With r2SCAN with HSE06 band edges, we obtain for magnesium on the indium site (Mg_In) in thortveitite-type indium pyrosilicate (remark: further charges may be stable) an unpaired-electron count n_unp at a net charge of 0 of 1 and an unpaired-electron count n_unp at a net charge of -1 of 0.00.
With HSE06, we obtain for the (100) surface of MgP2 (P43212) (ending in 2 P over Mg, from the bulk band edges) an E_vac − E_VBM of 5.79 eV.
Calculations on a nitrogen-on-oxygen antisite defect (N_O) in Al11O15N (No. 1) (site 1a at 0.78 0.74 0.99) with r2SCAN with HSE06 band edges yield an emission bandwidth at 300 K for electron capture by a center of charge 0 of 0.79 eV.
Calculations on a lithium interstitial defect (Li_i) in rutile-type zinc difluoride with HSE06 yield a (+/0) thermodynamic transition level above the valence band edge of 6.04 eV and a (+/0) thermodynamic transition level below the conduction band edge of 0.11 eV.
Calculations on the ScPd5S (001) surface (No. 123) (terminated by half a layer of S over 2 Pd) with r2SCAN yield an outward relaxation of surface S atoms relative to the slab center of -0.32 Å.
With HSE06, we obtain for a complex of a carbon interstitial defect and a substitutional bismuth atom (C_i–Bi_Si) in elemental silicon (Si) (remark: the host may rearrange around Bi_Si–C_i(-1); shallow levels aren't counted) a lowest charge at which the defect is stable of -1 e.
Calculations on the oxygen self-interstitial (O_i) in BaW2TeO9 (No. 4) with r2SCAN with HSE06 band edges (remark: further charges may be stable) yield an unpaired-electron count n_unp at a net charge of +3 of 1, an unpaired-electron count n_unp at a net charge of +1 of 1, an unpaired-electron count n_unp at a net charge of 0 of 0.00 and an unpaired-electron count n_unp at a net charge of -2 of 0.00.
With r2SCAN with HSE06 band edges, we obtain for a sulfur vacancy (V_S) in CuMg2InS4 (No. 121) (in the growth that favours it most) a formation energy (charge +2, Fermi level at VBM) of 0.67 eV, a formation energy (charge +1, Fermi level at VBM) of 2.28 eV, a formation energy (charge 0, Fermi level at VBM) of 2.00 eV, a formation energy (charge -1, Fermi level at VBM) of 5.05 eV and a formation energy (charge -2, Fermi level at VBM) of 6.66 eV.
Calculations on nickel on the magnesium site (Ni_Mg) in cubic trimagnesium diphosphide with r2SCAN with HSE06 band edges (remark: further charges may be stable) yield a ZPL (e⁻ capture at q = +1) of 1.66 eV, a reorganisation energy λ for electron capture by a centre of charge +1 of 0.30 eV, a ⟨ħω⟩ (e⁻ capture, initial q = +1) of 36 meV, a lower bound on the Huang–Rhys factor S for electron capture in charge state +1 of 8.1, a classical barrier height E_b for radiationless electron capture at defect charge +1 of 1.56 eV and an emission peak energy for radiative electron capture in charge state +1 of 1.36 eV.
Calculations on the Mn3Ru3ZnP4 (10-10) surface (No. 187) (terminated by Zn over 2 Ru) with r2SCAN yield a work function Φ of 4.66 eV.
Calculations on the (11-1) facet of AgZrO(AsO4) (No. 15) (terminated by O over Zr, from the bulk band edges) with r2SCAN yield an E_vac − E_VBM of 6.64 eV.
Calculations on the LiGaSi2O6 (100) surface (No. 15) (terminated by O over LiGa, from the bulk band edges) with r2SCAN yield an E_vac − E_VBM of 8.41 eV.